Crystal  Symmetry  Case  measured  Functional  Remark  Result
W6MoSn  Pm-3, no. 200  cell parameters taken from Nb6MoSn  -  PBEsol  -  electron-phonon coupling constant λ 0.650; electron mean free path (EMFP) at room temperature 3.352 nm
HfMoN  P4/nmm, no. 129  -  -  r2SCAN  -  volume 13.1 Å³/atom
GeC  P4_2/mnm, no. 136  -  -  HSE06+BSE  -  refractive index at 589 nm including excitonic effects 2.898
Ni3In2Se2 shandite  -  (11-20)-plane biaxial strain: -1.5%  -  r2SCAN  without LO-TO splitting  maximum zone-center phonon frequency (no LO-TO splitting) 342 1/cm
L21 TiCu2Al  -  -  -  r2SCAN  without LO-TO splitting  maximum zone-center phonon frequency (no LO-TO splitting) 298 1/cm
Na2CdZn3AlGaSe8  P1  -  -  MACE-MPA-0 (machine-learned potential)  -  G_Hill 14.24 GPa; E_VRH 38.29 GPa; Poisson's ratio νH in the Hill approximation 0.344; longitudinal wave velocity of the polycrystalline aggregate 3.752 km s⁻¹; shear sound speed (polycrystalline) 1.828 km s⁻¹; θD^el 205.4 K
ScGe2  Cmcm, no. 63  (001)-plane biaxial strain: +2%  -  r2SCAN  -  volume 18.9 Å³/atom
Fe4CoNiB4  C2/m  -  -  HSE03  doubtful: the cell and its end members may not have kept one structure  mixing enthalpy with respect to Cmmm Fe2NiB2 and Cmmm Fe2CoB2 -9.187 meV/atom
ordered Sn0.5Ge0.5  P3m1, no. 156  (11-20)-plane biaxial strain: +0.75%  -  revTPSS  -  strain energy 1.036 meV/atom; average of the two in-plane principal stresses (tension taken as positive) 0.797 GPa
NiAuAg2  R3m, no. 160  -  -  PBEsol+DMFT  -  largest screened d-shell local moment in the paramagnetic phase 0.520 μ_B; largest instantaneous d-electron local moment 1.026 μ_B; mass enhancement m*/m 2.776
K4SSe  R-3m  -  -  r2SCAN  -  density 2.066 g/cm^3; mean nearest-neighbour (NN) spacing 3.232 Å; lattice constant a 5.338 Å; c-axis lattice parameter 26.13 Å; mean radius of the first coordination shell around the potassium site 3.469 Å
In5AlP6  R3, no. 146  -  -  r2SCAN  -  computed bandgap 1.49 eV
FeNi3  I4/mmm, no. 139  -  -  RPA@PBEsol  doubtful: it includes the strain energy of another functional's geometry  enthalpy of formation -0.11 eV per atom
La2AsS  P4/mmm  -  -  PBEsol  -  C13 22.35 GPa; C33 200.7 GPa; C44 27.75 GPa; Poisson's ratio νH in the Hill approximation 0.265; longitudinal wave velocity of the polycrystalline aggregate 4.815 km s⁻¹; shear sound speed (polycrystalline) 2.723 km s⁻¹
RuGe  Pm-3m, no. 221  -  -  r²SCAN-L  -  volume 13.9 Å³/atom
Al3SbAs2  I-4m2, no. 119  -  -  r2SCAN  -  hole effective mass (harmonic mean over directions) 0.245 m_0
zircon-type YVO4  -  +1.5% [001] uniaxial strain, lateral dimensions fixed  unstrained YVO4 (I41/amd): band gap 3.5 eV (host of activated phosphor)  LDA  -  computed bandgap 2.79 eV
InGa3N3As  P3m1  on the lattice of InAl3N3As  -  PBEsol  -  mean density of states in a window of roughly ±0.2 eV centred on EF 0.120 states/eV per atom
KTlTeSe4  Cm, no. 8  (001)-plane biaxial strain: +2.4%  -  r2SCAN  without LO-TO splitting  maximum zone-center phonon frequency (no LO-TO splitting) 257 1/cm
MnSiO3  R-3, no. 148  (0001)-plane biaxial strain: -0.8%  -  MACE-MPA-0 (machine-learned potential)  -  lowest q = 0 optical phonon frequency ν_opt (minus sign if imaginary) 165.8 1/cm
BaSrH3Br  C2/m, no. 12  -  -  DD-r²SCANH  -  computed bandgap 3.98 eV
CaSc2ZrO6  R3, no. 146  sheared by +2.4% between the [11-20] and [0001] axes  -  PBEsol  -  static dielectric constant 18.7
V2O  P-3m1  -  -  r2SCAN  -  mean density of states in a window of roughly ±0.2 eV centred on EF 0.640 states/eV per atom; Fermi-surface average of vF 2.638 10⁵ m/s
Cu2In2Sb  P-3m1  -  -  r2SCAN  -  lowest q = 0 optical phonon frequency ν_opt (minus sign if imaginary) 72.82 1/cm